Formula, System, Functional, "Shortest Au–Se separation, defect charge -2 [Å]", off-centre displacement of the Au atom at charge -2 [Å]
orthorhombic antimony triselenide, "substitutional gold impurity at the antimony site (AuSb), 4c site, 6-fold coordinated by selenium, average site–Se distance 2.95 Å", r2SCAN+rVV10, 2.47, 1.70